| Formula | System | Theory | Result |
|---|---|---|---|
| initial TS of Ti–N bond breaking in Ti(OH)3–NH2 (cluster model of oxidised TiN_x surface) by HCl in aqueous solution | 3 further explicit waters, etchant at 1 mol/L, its parts already together, a path on which the metal first binds the new group; at this point: Ti-Cl forms | B3LYP-D4/C-PCM | r(Ti–N_leaving) 2.181 Å; bond-forming Ti–Cl distance 2.845 Å; angle between the incoming and leaving groups at the reaction center 82 degrees |
| the second transition state in the aqueous cleavage of the Ti-N bond of Ti(OH)3-NH2 (a cluster model of the oxidised surface of a nitride of Ti) by H3PO4 | 3 further explicit waters, etchant at 1 mol/L, a path on which the metal first binds the new group; at this point: Ti-N breaks and H transfer | B3LYP-D4/C-PCM | r(Ti–N_leaving) 2.754 Å; unsigned wavenumber of the imaginary mode 146 cm^-1 |
| gas-phase protolysis Ti(CH3)(NH2)Cp2 + NH3 → Ti(NH2)2Cp2 + CH4 | - | ωB97X-D3(BJ) | length of the newly formed Ti–N bond in the first product 1.96 Å; first-product Mayer bond order for the newly created Ti–N bond 1.12; Hirshfeld stockholder charge on the first product's titanium atom 0.38 e; length of the new hydrogen–carbon bond in the second reaction product 1.10 Å; Mayer's bond order for the new hydrogen-carbon bond in the second-listed product 1.00 |